| formula | space group | method | remark | ΔH_mix relative to Ta₃Ag (Pm-3n) and Hf₃Ag (Pm-3n) [meV atom⁻¹] |
|---|---|---|---|---|
| Hf₂TaAg | Ama2 | r2SCAN+SOC | doubtful: it includes the strain energy of another functional's geometry | -13.50 |
| HfTa₅Ag₂ | P-4m2 | HSE06 | doubtful: it includes the strain energy of another functional's geometry | -8.483 |